DFT results

Formula, Symmetry, System, Theory, Remark, Result
Ni-Cu compound Ni2Cu3, C2/m, -, EAM (force field), without LO-TO splitting, highest phonon wavenumber at q = 0 (without LO–TO splitting) 267 1/cm
KNbSe2, P63/mmc, -, PET-OMAD-S (machine-learned potential), -, lowest optical phonon frequency at Γ (imaginary shown as negative) 39.63 1/cm
HP3-SiS2, -, -, PBE+D3(BJ), -, calculated minimum direct band gap 2.970 eV
ordered Hf0.5Zr0.5O2, P-4m2, (001) plane strained biaxially by +2%, r2SCAN+rVV10, -, calculated minimum direct band gap 4.487 eV